| formula | space group | system | method | remark | result |
|---|---|---|---|---|---|
| MgAg₅Ga₆ | C2/m, no. 12 | - | AM05 | - | density of states within about 0.4 eV of the Fermi level 0.337 states/eV per atom |
| Ge2Si2C | Cm | neutral C vacancy (site 1 of 2), 50-atom cell | HISS | - | density of states within about 0.4 eV of the Fermi level 0.070 states/eV per atom |
| InSnSb | P3m1, no. 156 | Zn-for-In substitution, on 1 of 9 sublattice sites | r²SCAN+rVV10 | - | density of states within about 0.4 eV of the Fermi level 0.421 states/eV per atom |
| CaRu₂BSnSi | P4mm, no. 99 | - | HSE06 | - | density of states within about 0.4 eV of the Fermi level 0.182 states/eV per atom; energy of mixing from CaRu2BSi2 and CaRu2BSn2 in the P4/mmm structure -36.70 meV/atom |
| Y₄SbAsSe₂ | P2/m, no. 10 | Ga-for-As substitution, on 1 of 4 sublattice sites | PBEsol | - | density of states within about 0.4 eV of the Fermi level 0.331 states/eV per atom |
| neptunium monosulfide (NpS) | Pm3̄m, no. 221 | neutral Np vacancy, 32 atoms per supercell | LDA | - | density of states within about 0.4 eV of the Fermi level 2.431 states/eV per atom; spin polarisation near the Fermi level 79.98 %; net spin moment of the cell 64.83 μB; largest spin moment on one atom 3.676 μB |
| MgTa4Rh5 | P4/mmm | neutral Ta vacancy (site 2 of 2), 40-atom cell | r2SCAN | - | density of states within about 0.4 eV of the Fermi level 0.709 states/eV per atom |
| ScAsTe | P4/nmm, no. 129 | Ge-for-As substitution, on 1 of 8 sublattice sites | r2SCAN | - | density of states within about 0.4 eV of the Fermi level 0.299 states/eV per atom |
| YNbN₂ | Pnma, no. 62 | neutral N vacancy (next to 2 Nb), 32 atoms per supercell | HSE06 | - | density of states within about 0.4 eV of the Fermi level 0.256 states/eV per atom |
| Rh₂PtSn | P4/mmm, no. 123 | neutral Pt vacancy, 32 atoms per supercell | r²SCAN+SOC | - | density of states within about 0.4 eV of the Fermi level 0.829 states/eV per atom |
| Ti3Nb2Al2C3 | R-3m | neutral C interstitial, 40-atom cell | HISS | - | density of states within about 0.4 eV of the Fermi level 0.289 states/eV per atom |
| GeSi₁₂C₃ | Cm, no. 8 | N-for-C substitution (site 1 of 3), on 1 of 6 sublattice sites | HSE06 | doubtful: the cells may differ in a second way, such as a distortion that only some of them made, so their differences needn't come from the stated change | density of states within about 0.4 eV of the Fermi level 0.069 states/eV per atom |
| Ca₂Cu₂PAs | P6̄m2, no. 187 | neutral P vacancy, 24 atoms per supercell | r2SCAN | doubtful | density of states within about 0.4 eV of the Fermi level 0.239 states/eV per atom |
| PuBr3 | Cmcm | Cd substituting for Pu, 1 in 6 | rVV10+SOC | doubtful | density of states within about 0.4 eV of the Fermi level 1.041 states/eV per atom |
| Mo₂V₂S₅Se₃ | P1, no. 1 | - | r²SCAN+D3(BJ)-ATM | doubtful: a missing or small moment may come from starting with too little spin, or none | density of states within about 0.4 eV of the Fermi level 0.529 states/eV per atom |
| FeW15B8 | Imm2 | - | r2SCAN | - | density of states within about 0.4 eV of the Fermi level 0.477 states/eV per atom; spin polarisation near the Fermi level -5.78 %; largest spin moment on one atom 2.462 μB |
| Sn₂Ge₃ | C2/m, no. 12 | - | optPBE-vdW | - | density of states within about 0.4 eV of the Fermi level 0.114 states/eV per atom |
| PdAl₆Ge₂ | P31m, no. 157 | neutral interstitial H atom, 27 atoms per supercell | MN15-L | - | density of states within about 0.4 eV of the Fermi level 0.272 states/eV per atom |
| Ti₂Ni₂Al | P4/mbm, no. 127 | Co-for-Ni substitution, on 1 of 12 sublattice sites | r²SCAN+rVV10 | - | density of states within about 0.4 eV of the Fermi level 0.617 states/eV per atom |
| TaW7 | P4/mmm | Pb substituting for Ta, 1 in 4 | r2SCAN | - | density of states within about 0.4 eV of the Fermi level 0.381 states/eV per atom |
| SnGeSi₆ | P3m1, no. 156 | neutral interstitial Ge, 32 atoms per supercell | PBEsol | - | density of states within about 0.4 eV of the Fermi level 0.265 states/eV per atom |
| NbFe₄Pd | F4̄3m, no. 216 | neutral Fe vacancy, 24 atoms per supercell | PBEsol | - | density of states within about 0.4 eV of the Fermi level 1.032 states/eV per atom; spin polarisation near the Fermi level -15.50 %; net spin moment of the cell 24.74 μB; largest spin moment on one atom 2.030 μB |
| Y₃Ru₃Ga₈ | C2/m, no. 12 | neutral Ga antisite on the Ru site (6-fold site), 28 atoms per supercell | HSEsol | - | density of states within about 0.4 eV of the Fermi level 0.386 states/eV per atom |
| MnFe₃Ni₄ | P2/m, no. 10 | neutral Mn vacancy, 32 atoms per supercell | PBEsol | - | density of states within about 0.4 eV of the Fermi level 1.025 states/eV per atom; spin polarisation near the Fermi level -8.86 %; net spin moment of the cell 49.13 μB; largest spin moment on one atom 3.096 μB |
| CaPd₁₂ | P6/mmm, no. 191 | Co-for-Pd substitution (10-fold site), on 1 of 36 sublattice sites | HSE06 | - | density of states within about 0.4 eV of the Fermi level 0.598 states/eV per atom; spin polarisation near the Fermi level -45.18 %; largest spin moment on one atom 2.557 μB |
| Ta2Mo2WCrN6 | Cm | - | PBEsol | - | density of states within about 0.4 eV of the Fermi level 0.424 states/eV per atom; energy of mixing from Ta2Mo3CrN6 and Ta2W3CrN6 in the C2/m structure 0.500 meV/atom |
| BaZnGa | P6₃/mmc, no. 194 | neutral Zn vacancy, 24 atoms per supercell | r2SCAN | - | density of states within about 0.4 eV of the Fermi level 0.758 states/eV per atom |
| CuSn₄ | Ccce, no. 68 | - | r2SCAN | - | density of states within about 0.4 eV of the Fermi level 0.408 states/eV per atom |
| La₂Pd₄Ga₃Al | C222, no. 21 | Ni-for-Pd substitution (site 1 of 3), on 1 of 12 sublattice sites | PBEsol | - | density of states within about 0.4 eV of the Fermi level 0.668 states/eV per atom |
| TaMo₂ | P3̄m1, no. 164 | - | HSE06 | - | density of states within about 0.4 eV of the Fermi level 0.441 states/eV per atom |
| MgScZn3 | P21/m | neutral Zn vacancy (3-fold site), 40-atom cell | HSE12 | - | density of states within about 0.4 eV of the Fermi level 0.365 states/eV per atom |
| Sr₃GaO | Pm3̄m, no. 221 | neutral interstitial N atom, 40 atoms per supercell | TM | - | density of states within about 0.4 eV of the Fermi level 0.637 states/eV per atom |